DFT results

Within RPBE, hexagonal close-packed Y is found to have a longitudinal sound speed cl of 4.10 km s⁻¹, a vT of 2.42 km s⁻¹ and a characteristic Debye temperature Θ of 246 K. As measured, Y (P63/mmc) has a longitudinal speed of sound of 4280 m/s (α), a transverse speed of sound of 2420 m/s (α) and a Debye temperature of 268 K (0 K, calorimetric).
Within DFT (PBEsol), NaBa2Cu3S5 (space group C2/m) is found to have a heat of formation of -1.06 eV/atom.